Simulation summary

PBEsol predicts that As4Hf4IrRh3 (P-43m) has a compression modulus of 171 GPa.